{"compound": "AlMo", "space_group": "Pmma", "method": "r2SCAN+rVV10", "density of states within about 0.2 eV of the Fermi level [states/eV per atom]": 0.530, "mean Fermi velocity [10⁵ m/s]": 5.454}
{"compound": "Zr4NiCu3", "space_group": "P4/mmm", "method": "optB86b-vdW", "density of states within about 0.2 eV of the Fermi level [states/eV per atom]": 1.236}
{"compound": "Au2Ti3", "space_group": "I4/mmm", "method": "HSE12", "density of states within about 0.2 eV of the Fermi level [states/eV per atom]": 0.681}
{"compound": "TiNb2Cr", "space_group": "P4/mmm", "method": "DFT (PBEsol)", "density of states within about 0.2 eV of the Fermi level [states/eV per atom]": 1.494, "mean Fermi velocity [10⁵ m/s]": 3.466}
{"compound": "AuCu", "space_group": "Pmmn", "method": "vdW-DF3-opt2", "density of states within about 0.2 eV of the Fermi level [states/eV per atom]": 0.271, "mean Fermi velocity [10⁵ m/s]": 10.19}
{"compound": "WNb2Ta3", "space_group": "Cmmm", "method": "DFT (PBEsol)", "density of states within about 0.2 eV of the Fermi level [states/eV per atom]": 1.154}
{"compound": "Ir2SrGe2", "space_group": "I4/mmm", "method": "DFT (PBEsol)", "density of states within about 0.2 eV of the Fermi level [states/eV per atom]": 0.275, "Drude plasma energy (mean over directions) [eV]": 4.008, "Drude plasma energy (in the basal plane) [eV]": 3.414, "Drude plasma energy (along c) [eV]": 4.988, "resistivity times mean free path, ρλ (mean over directions) [10⁻¹⁶ Ω m²]": 20.94, "resistivity times mean free path, ρλ (in the basal plane) [10⁻¹⁶ Ω m²]": 26.39}
{"compound": "InCu2Ag", "space_group": "Ama2", "method": "DFT-LDA", "density of states within about 0.2 eV of the Fermi level [states/eV per atom]": 0.321}